Relaxed structures from a DFT study of the reaction MoCl4* + H* → MoCl3* + HCl* on Si-terminated Mo3Si(110) precovered with 14.8 H per nm²

They can include metastable forms and reference structures, such as a clean host or a free molecule. Learned potentials proposed many of the starting structures, and made any amorphous part.

A slab (H20Mo48Si24), relaxed in rev-vdW-DF2 with the first 32 atoms held:
92
Lattice="11.9807 0 0 -3.9936 11.2955 0 0 0 25" pbc="T T F"
Si 5.99 0 6
Si 9.984 1.412 6
Si 1.997 2.824 6
Si 5.99 4.236 6
Si -1.997 5.648 6
Si 1.997 7.06 6
Si 5.99 8.472 6
Si -1.997 9.884 6
Mo 0.499 0.706 6.865
Mo 3.494 0.706 6.865
Mo -0.499 3.53 6.865
Mo 8.486 3.53 6.865
Mo 4.493 6.354 6.865
Mo 7.488 6.354 6.865
Mo 0.499 9.178 6.865
Mo 3.494 9.178 6.865
Mo 7.987 0.706 7.729
Mo 5.99 2.118 7.729
Mo 3.994 3.53 7.729
Mo 1.997 4.942 7.729
Mo 0 6.354 7.729
Mo -1.997 7.766 7.729
Mo 7.987 9.178 7.729
Mo 5.99 10.589 7.729
Mo 1.498 2.118 8.594
Mo 10.483 2.118 8.594
Mo 6.489 4.942 8.594
Mo 9.485 4.942 8.594
Mo 2.496 7.766 8.594
Mo 5.491 7.766 8.594
Mo -1.498 10.589 8.594
Mo 1.498 10.589 8.594
Si 3.993 1.4 9.41
Si 7.993 2.815 9.432
Si -0.003 4.23 9.407
Si 3.991 5.633 9.442
Si 7.989 7.074 9.417
Si -0.01 8.476 9.398
Si 3.986 9.878 9.412
Si 11.978 0.003 9.458
Mo 9.422 0.643 10.311
Mo 5.484 3.44 10.281
Mo 2.54 3.576 10.347
Mo 1.432 6.295 10.27
Mo -2.537 9.135 10.344
Mo 6.536 9.243 10.3
Mo 6.524 0.761 10.362
Mo -1.472 6.4 10.359
Mo 1.999 0.712 11.141
Mo 0.006 2.127 11.136
Mo 9.983 3.554 11.124
Mo 7.975 4.932 11.13
Mo 5.97 6.352 11.142
Mo 4.003 7.734 11.135
Mo 1.978 9.134 11.131
Mo 0.004 10.572 11.131
Mo 4.373 1.989 12.092
Mo 0.43 4.784 12.093
Mo 3.552 4.998 12.08
Mo 8.357 7.643 12.123
Mo -0.389 7.822 12.115
Mo 4.367 10.381 12.106
Mo 7.547 10.727 12.237
Mo 7.541 2.213 12.298
H 3.31 0.432 12.541
H 0.712 0.962 12.544
H 8.653 3.823 12.528
H 7.368 6.067 12.546
H 0.618 9.456 12.537
Si 9.855 1.243 12.639
H -0.709 3.271 12.559
H 3.245 8.917 12.552
Si 5.858 4.098 12.71
Si 1.928 6.865 12.685
Si 6.07 8.596 12.708
Si 6.087 0.15 12.918
Si 2.095 2.945 12.929
Si -1.82 5.852 12.947
Si -2.159 9.752 12.86
H 10.829 0.348 13.694
H 8.834 1.976 13.713
H -0.861 7.254 13.725
H 6.919 1.677 13.829
H 4.393 1.909 13.818
H 0.293 4.828 13.818
H 8.568 7.691 13.841
H 8.179 10.347 13.805
H 4.33 10.544 13.826
H -1.567 10.024 14.208
H 1.702 2.388 14.265
H 9.747 5.349 14.289
H 1.718 10.924 14.265
